First-principles data

Ti2BC (space group Amm2) was studied in BLYP, where its computed Eg equals 0.0 eV.